At the r2SCAN+U level, Cr₂(PO₄)₃ in R3̄c, No. 167 shows a number of electrons in occupied 3d states per Cr atom of 3.9, a DOS-weighted average of E − EF over occupied Cr 3d states of -3.60 eV, a number of electrons in occupied 3p states per P atom of 1.0, a DOS-weighted average of E − EF over occupied P 3p states of -5.54 eV, a number of electrons in occupied 2p states per O atom of 4.9 and a DOS-weighted average of E − EF over occupied O 2p states of -3.41 eV. At the r2SCAN+rVV10 level, the gadolinium thorium telluride GdThTe₄ in Imm2, No. 44 shows a number of electrons in occupied 5s states per Te atom of 1.7, a DOS-weighted average of E − EF over occupied Te 5s states of -11.33 eV, a number of electrons in occupied 5p states per Te atom of 4.3 and a DOS-weighted average of E − EF over occupied Te 5p states of -2.97 eV. According to DFT (r2SCAN), CuMnGaS4 in P4122 has a number of electrons in occupied 3d states per Cu atom of 9.6, a VBM-referenced center of mass of the occupied Cu 3d partial DOS of -2.18 eV, a number of electrons in occupied 3d states per Mn atom of 5.3, a VBM-referenced center of mass of the occupied Mn 3d partial DOS of -3.74 eV, a number of electrons in occupied 4s states per Ga atom of 1.0 and a VBM-referenced center of mass of the occupied Ga 4s partial DOS of -7.75 eV. At the DFT (r2SCAN) level, the Hf-Ni-Zn compound Hf₃Ni₁₂Zn in P4/mmm, No. 123 shows a number of electrons in occupied 5d states per Hf atom of 3.3, a DOS-weighted average of E − EF over occupied Hf 5d states of -3.24 eV, a number of electrons in occupied 3d states per Ni atom of 8.9, a DOS-weighted average of E − EF over occupied Ni 3d states of -1.99 eV, a number of electrons in occupied 3d states per Zn atom of 10 and a DOS-weighted average of E − EF over occupied Zn 3d states of -7.17 eV.